Computed values

crystal  space group  system  theory  cleavage energy Ecl [J/m^2]
epsilon-InSe  P-6m2  sheet, 1 layer  PET-MAD-S 1.6+D3(BJ) (machine-learned potential)  0.3